Simulation summary

r²SCAN+rVV10 run on β-Si3N4(0001) with 6.0 NH2 and 6.0 NH per nm², W atom (bonded to 6 F, and to N of the surface) of intact adsorbed WF6, coverage 0.67 per nm² finished: minimum bond distance r_min(W–F) = 1.86 angstrom, longest W-F bond distance = 1.89 angstrom, distance from adsorbate W to the bonded surface N atom = 2.21 angstrom, height h above the top non-H atom of the adsorbate-free slab = 2.1 angstrom
DFT (r2SCAN) run on Cl at the [1̄11] Σ13 (431) symmetric tilt grain boundary in bcc Mo, energetically preferred interstitial position, 1.01 nm² of boundary area per solute atom (remark: this method missed its lab check) finished: solute binding energy relative to a substitutional site in bulk Mo, negative if bound = -1.75 eV